{"compound": "triclinic Cs1 Se3 Sn1", "space_group": "P-1", "method": "derived from AMSET without the carriers' screening of phonons (r²SCAN's bands fitted to HSE06's, with spin-orbit coupling), and from the phonons' Boltzmann equation (r²SCAN+rVV10)", "dimensionless figure of merit at 900 K, optimized over hole concentration, with the phonon thermal conductivity scaled from 300 K": 0.52}
{"compound": "Na2SrO2", "space_group": "P-3m1", "method": "r2SCAN meta-GGA", "B_0 [GPa]": 69}
{"compound": "triclinic F6 In1 Ni1", "space_group": "P-1", "method": "r2SCAN meta-GGA", "enthalpy of formation [eV atom⁻¹]": -2.35}
{"compound": "Mn3GeC", "space_group": "Pm-3m", "method": "r2SCAN meta-GGA", "ρ [g cm⁻³]": 6.48, "E_compound − E_competing phases [meV atom⁻¹]": 53, "cohesion energy [eV atom⁻¹]": 4.33, "total DOS at the Fermi energy [per eV per atom]": 0.67}
{"compound": "monoclinic O9 V3 Zr1", "space_group": "C2/c", "method": "HSE06, on the structure from r²SCAN+U, of the electrons alone, at long wavelengths", "Δn": 0.059, "refractive index": 1.983}
{"compound": "orthorhombic Cs2S5 (dicesium pentasulfide)", "space_group": "P2_12_12_1", "method": "r²SCAN+rVV10", "B_0 [GPa]": 14}
{"compound": "Ta3AlC2", "space_group": "P63/mmc", "method": "rev-vdW-DF2", "net magnetization [μB per atom]": 0.00}
{"compound": "BaBe13", "space_group": "Fm-3c", "method": "DFT (PBEsol)", "G [GPa]": 98, "modulus of elasticity [GPa]": 218}
{"compound": "orthorhombic Ge1 Te4 Zr1", "space_group": "Cmc2_1", "method": "r²SCAN+D4", "B_0 [GPa]": 25}
{"compound": "ZnIn5", "space_group": "I4/mcm", "method": "r2SCAN meta-GGA", "theoretical bandgap [eV]": 0.00}
{"compound": "hexagonal Au3 Ba1 Zn2", "space_group": "P6/mmm", "method": "r2SCAN meta-GGA", "enthalpy of formation [eV atom⁻¹]": -0.50}
{"compound": "pseudowollastonite-type strontium metagermanate", "space_group": "C2/c", "method": "AMSET (on r²SCAN's bands)", "electron mobility in the photodiode [cm² V⁻¹ s⁻¹]": 30.2, "μ_p in the photodiode [cm² V⁻¹ s⁻¹]": 1.2}
{"compound": "cubic Fe7 In1 N2", "space_group": "Fm-3m", "method": "r2SCAN meta-GGA", "G [GPa]": 76, "modulus of elasticity [GPa]": 201}
{"compound": "monoclinic C3 Nb1 Ti5", "space_group": "C2/m", "method": "r²SCAN+rVV10", "G [GPa]": 120, "modulus of elasticity [GPa]": 302}
{"compound": "monoclinic As4 Mn3 Re1", "space_group": "Pm", "method": "r2SCAN meta-GGA", "volume [Å³/atom]": 16.8}
{"compound": "orthorhombic O1 Pb1 Zr3", "space_group": "Cmcm", "method": "the bands' velocities (r²SCAN, with PBEsol's spin-orbit correction)", "plasma energy ħω_p calculated with r2SCAN, including any SOC shift [eV]": 2.89}